{"compound": "HfTa3Pt8", "space_group": "Immm", "method": "DFT-PBEsol", "remark": "doubtful: the cell and its end members may not have kept one structure", "energy of mixing from HfPt2 and TaPt2 in the I4/mmm structure [meV/atom]": -12.71}